Simulation summary

Al8P7As (space group Pmm2), -1% uniaxial strain along [010] by GFN1-xTB (tight binding) -> E(ε) − E(0) 0.654 meV atom⁻¹, axial stress under uniaxial loading (tensile positive) -1.005 GPa
LiAuF<sub>6</sub> (space group R-3), under biaxial strain of +1.6% in the (0001) plane by r²SCAN -> E(ε) − E(0) 0.614 meV atom⁻¹, average in-plane stress (tensile positive) 0.477 GPa
AlInPAs (space group R3m), (11-20) in-plane biaxial strain of +1.6%, no out-of-plane cell relaxation by GFN1-xTB (tight binding) -> E(ε) − E(0) 5.047 meV atom⁻¹, average in-plane stress (tensile positive) 2.100 GPa
tetragonal perovskite BaTiO<sub>3</sub>, under biaxial strain of +0.75% in the (001) plane by PBEsol -> E(ε) − E(0) 1.516 meV atom⁻¹, average in-plane stress (tensile positive) 2.506 GPa
rutile SnO2 (space group P42/mnm), -1.5% uniaxial strain along [001] by rigid-ion Morse (force field) -> E(ε) − E(0) 3.019 meV atom⁻¹, axial stress under uniaxial loading (tensile positive) -5.423 GPa
ordered Si<sub>0.5</sub>Ge<sub>0.25</sub>Sn<sub>0.25</sub> (space group P3m1), under biaxial strain of -3% in the (0001) plane by PET-OMAD-S (machine-learned potential) -> E(ε) − E(0) 20.15 meV atom⁻¹, average in-plane stress (tensile positive) -4.709 GPa
monoclinic ZrO<sub>2</sub>, (001) in-plane biaxial strain of +3%, no out-of-plane cell relaxation by PET-MAD-S 1.6 (machine-learned potential) -> E(ε) − E(0) 30.92 meV atom⁻¹, average in-plane stress (tensile positive) 12.93 GPa
In<sub>2</sub>GaAlO<sub>6</sub> (space group P-6m2), under biaxial strain of +1% in the (0001) plane by PBE -> E(ε) − E(0) 2.068 meV atom⁻¹, average in-plane stress (tensile positive) 2.792 GPa
Zr<sub>3</sub>GeO<sub>8</sub> (space group I-42m), [110] axis strained by +2%, remaining dimensions unchanged by rigid-ion Morse (force field) -> E(ε) − E(0) 5.051 meV atom⁻¹, axial stress under uniaxial loading (tensile positive) 7.104 GPa
Pt4SiGe3 (space group Pm), +0.5% biaxial strain in the (010) plane by MACE-MPA-0 (machine-learned potential) -> E(ε) − E(0) 0.403 meV atom⁻¹, average in-plane stress (tensile positive) 0.779 GPa
In<sub>5</sub>GaN<sub>6</sub> (space group P3m1), under biaxial strain of +1.5% in the (0001) plane by PET-OMat-S (machine-learned potential) -> E(ε) − E(0) 5.184 meV atom⁻¹, average in-plane stress (tensile positive) 3.484 GPa
Mg<sub>2</sub>AsI (space group P3m1), under biaxial strain of -1.5% in the (10-10) plane by PBE -> E(ε) − E(0) 3.481 meV atom⁻¹, average in-plane stress (tensile positive) -1.382 GPa
ordered Ga<sub>0.5</sub>Al<sub>0.5</sub>N (space group P3m1), under biaxial strain of +3% in the (0001) plane by PBEsol (remark: doubtful) -> E(ε) − E(0) 25.17 meV atom⁻¹
AgTaO3 (space group Pm-3m), -2% biaxial strain in the (001) plane by r²SCAN -> E(ε) − E(0) 18.19 meV atom⁻¹, average in-plane stress (tensile positive) -11.68 GPa
In4GaAl2P7 (space group R3m), -3% uniaxial strain along [0001], other dimensions held by GFN1-xTB (tight binding) -> E(ε) − E(0) 8.528 meV atom⁻¹, axial stress under uniaxial loading (tensile positive) -3.783 GPa
GeSi7 (space group P-43m), -2.25% biaxial strain in the (001) plane, other dimensions held by PET-OMat-S (machine-learned potential) -> E(ε) − E(0) 13.43 meV atom⁻¹, average in-plane stress (tensile positive) -4.811 GPa
KHAs<sub>2</sub>O<sub>6</sub> (space group P2<sub>1</sub>/c), (100) in-plane biaxial strain of +3.6%, no out-of-plane cell relaxation by PBE -> E(ε) − E(0) 8.157 meV atom⁻¹, average in-plane stress (tensile positive) 2.174 GPa
Hf<sub>2</sub>VCN<sub>2</sub> (space group Imm2), under biaxial strain of -3% in the (010) plane by PET-OMAD-S (machine-learned potential) (remark: not the ground state) -> E(ε) − E(0) 39.91 meV atom⁻¹, average in-plane stress (tensile positive) -21.53 GPa
ScCu<sub>2</sub>InO<sub>4</sub> (space group C2/m), under uniaxial strain of +1% in the [001] direction by SevenNet-l3i5 (machine-learned potential) -> E(ε) − E(0) 0.476 meV atom⁻¹, axial stress under uniaxial loading (tensile positive) 1.122 GPa
In<sub>2</sub>NAs (space group R3m), under biaxial strain of +1% in the (11-20) plane by SevenNet-l3i5 (machine-learned potential) -> E(ε) − E(0) 1.360 meV atom⁻¹, average in-plane stress (tensile positive) 1.000 GPa
hexagonal-diamond Ge, under uniaxial strain of +2% in the [11-20] direction by Tersoff (force field) -> E(ε) − E(0) 3.986 meV atom⁻¹, axial stress under uniaxial loading (tensile positive) 2.820 GPa
w-BN, under biaxial strain of -3% in the (10-10) plane by PBE -> E(ε) − E(0) 37.80 meV atom⁻¹, average in-plane stress (tensile positive) -34.44 GPa
Cd<sub>3</sub>Hg<sub>3</sub>SeTe<sub>5</sub> (space group Cm), [100] axis strained by +2%, remaining dimensions unchanged by Stillinger-Weber (force field) -> E(ε) − E(0) 2.791 meV atom⁻¹, axial stress under uniaxial loading (tensile positive) 1.344 GPa
Mg2SnGeO6 (space group R3), +2% biaxial strain in the (11-20) plane, other dimensions held by MACE-MPA-0 (machine-learned potential) -> E(ε) − E(0) 10.29 meV atom⁻¹, average in-plane stress (tensile positive) 7.345 GPa